Computed values

With DFT-PBEsol, we obtain for a two-dimensional crystal of GeSc2S2Te2 (in-plane strain: -1%, biaxial) a mean NN distance of 2.633 angstrom, a z_max − z_min of the atomic positions of 9.948 angstrom, a minimum first-shell distance around Te of 2.690 angstrom and a longest Te–X distance (X = first-shell neighbor) of 3.140 angstrom.
With DFT-PBE, we obtain for NbTaLi2O6 (R-3) ((0001) plane strained biaxially by +3%, remaining dimensions unchanged) a mean NN distance of 2.039 angstrom, a minimum first-shell distance around Ta of 2.016 angstrom and a longest Ta–X distance (X = first-shell neighbor) of 2.016 angstrom.
Calculations on HfAl2BaO6 (P4/mmm) (at the lattice parameters of PbAl2HfO6) with DFT-PBE yield a mean NN distance of 1.994 angstrom and an average distance from the Ba site to its 12 nearest neighbors of 2.784 angstrom.
With DFT (LDA), we obtain for a two-dimensional crystal of NbTaPdTe6 a mean NN distance of 2.677 angstrom, a z_max − z_min of the atomic positions of 4.264 angstrom, a unit cell dimension a of 3.481 angstrom, a b-axis length of 19.50 angstrom and an average distance from the Te site to its 3 nearest neighbors of 2.752 angstrom.
With DFT-PBEsol, we obtain for Ge3Si3N8 (Pm) (-2.25% uniaxial strain along [010], other dimensions held) a mean NN distance of 1.750 angstrom, a minimum first-shell distance around Si of 1.718 angstrom and a longest Si–X distance (X = first-shell neighbor) of 1.752 angstrom.
Calculations on SnSi2O6 (C222) (on the lattice of GeSi2O6) with DFT (LDA) yield a mean NN distance of 1.627 angstrom and an average distance from the Sn site to its 4 nearest neighbors of 1.909 angstrom.
Calculations on LiAg2Tl (I4/mmm) (on the lattice of LiPd2Tl) with DFT-PBE yield a mean NN distance of 2.822 angstrom and an average distance from the Ag site to its 12 nearest neighbors of 2.870 angstrom.
Calculations on In (Pm-3m) with DFT-r2SCAN yield a mean NN distance of 3.042 angstrom, a unit cell dimension a of 3.042 angstrom and an average distance from the In site to its 6 nearest neighbors of 3.042 angstrom.
With rev-vdW-DF2, we obtain for MoReSe4 (Cm) (on the lattice of MoReS4) a mean NN distance of 2.498 angstrom and an average distance from the Se site to its 3 nearest neighbors of 2.511 angstrom.
Calculations on Hf3TiSe8 (C2/m) (+4.5% shear strain between [100] and [010]) with r2SCAN+D3(BJ) yield a mean NN distance of 2.622 angstrom, a minimum first-shell distance around Ti of 2.582 angstrom and a longest Ti–X distance (X = first-shell neighbor) of 2.587 angstrom.
Calculations on Au3PtCo2Fe2 (P4mm) (at the lattice parameters of Fe2Co2PtNi3) with DFT-PBE yield a mean NN distance of 2.441 angstrom and an average distance from the Au site to its 12 nearest neighbors of 2.625 angstrom.
With r2SCAN+rVV10, we obtain for MoW3Se4Te4 (Pm) (sheared by +2.4% between the [001] and [010] axes) a mean NN distance of 2.610 angstrom, a minimum first-shell distance around Te of 2.689 angstrom and a longest Te–X distance (X = first-shell neighbor) of 2.819 angstrom.
Calculations on Sn2TeS (P4/mmm) (at the lattice parameters of Pb2TeS) with DFT-r2SCAN yield a mean NN distance of 3.141 angstrom and an average distance from the Sn site to its 6 nearest neighbors of 3.145 angstrom.
With DFT (LDA), we obtain for a two-dimensional crystal of SnBa2GeSe4 a mean NN distance of 2.818 angstrom, a z_max − z_min of the atomic positions of 9.182 angstrom, a unit cell dimension a of 4.253 angstrom, a b-axis length of 4.613 angstrom and an average distance from the Se site to its first coordination shell of 3.020 angstrom.
Calculations on SnPb4S5 (Immm) (sheared by +6.75% between the [100] and [001] axes) with DFT-r2SCAN yield a mean NN distance of 2.859 angstrom, a minimum first-shell distance around Pb of 2.871 angstrom and a longest Pb–X distance (X = first-shell neighbor) of 3.117 angstrom.
Calculations on lithium metaarsenate (R-3c) ((0001) plane strained biaxially by +1.5%, remaining dimensions unchanged) with DFT-PBEsol yield a mean NN distance of 1.762 angstrom, a minimum first-shell distance around Li of 2.141 angstrom and a longest Li–X distance (X = first-shell neighbor) of 2.141 angstrom.